Calculated properties

We ran HISS on Si-site P complexed with H in the vicinity of the interface between SiO2 and basal-plane 4H-SiC (0.8 Å into the 4H-SiC from interface 1, the Si face, (0001), of 4H-SiC against SiO2) (remark: one site in one model; its depth differs with its charge; the same calculation in HSE06 missed its lab check) and found that its transition level above valence band of 4H-SiC (+1/0) is 3.19 eV.